Calculated properties

When the (001) facet of inverse perovskite Sr3GeO (Pnma) (3.5 Å thin film) is calculated with PBEsol, the avg. NN distance rNN is 2.557 Å, the distance between the top and bottom atomic planes of the slab is 2.153 Å and the minimum interatomic distance is 2.393 Å.
When the (110) surface of Pd2Au2Al (I4/mmm) (8.2 Å film) is calculated with r2SCAN, the avg. NN distance rNN is 2.652 Å, the distance between the top and bottom atomic planes of the slab is 6.355 Å and the minimum interatomic distance is 2.482 Å.